Calculated properties

| crystal | symmetry | system | method | remark | bulk modulus K [GPa] | observed |
|---|---|---|---|---|---|---|
| NbAu5 | Cmmm | - | MACE-MPA-0 (machine-learned potential) | doubtful: it relaxed to a cell whose proportions differ from the given one's by over 8% | 144 | - |
| MnCo2Pb3 | Cmmm | - | SevenNet-l3i5 (machine-learned potential) | - | 87 | - |
| 4H-SiC | P63mc | at 2.5 GPa | PET-OMAD-S (machine-learned potential) | - | 223 | SiC (4H, P63mc) at ambient pressure: bulk modulus 220 GPa (300 K) |
| HfTiMoAg | P4mm | - | PET-OMat-S (machine-learned potential) | - | 122 | - |
| HfSeH2 | R3m | - | vdW-DF3-opt1 | - | 115 | - |
| La2ZnO4 | I4/mmm | - | DFT-PBEsol | - | 136 | - |
| PbSi3 | Fmm2 | - | PET-OMAD-S (machine-learned potential) | - | 59 | - |
| Ba6ZrSe6S2 | I4/mmm | - | PET-OMAD-S+D3(BJ) (machine-learned potential) | - | 43 | - |
| ordered Mg0.75Zn0.25Ge2 | R-3m | - | MACE-MPA-0 (machine-learned potential) | - | 53 | - |
| ordered In0.5Al0.5BN2 | I-42m | - | PET-OMAD-S (machine-learned potential) | - | 232 | - |
| VMoSi2Ge2 | Cm | - | DFT-PBEsol | - | 181 | - |
| CaMg5Bi4 | P-3m1 | - | PET-MAD-S 1.6 (machine-learned potential) | - | 38 | - |